Computed values

We ran LDA on Hg2Zn4Se3Te3 in P3m1 (remark: doubtful) and found that its modulus of rigidity (Hill average) is 16.38 GPa, its Young's modulus (Voigt–Reuss–Hill average) is 45.32 GPa, its C11 is 82.50 GPa, its C12 is 57.43 GPa, its C13 is 48.58 GPa and its C33 is 113.7 GPa.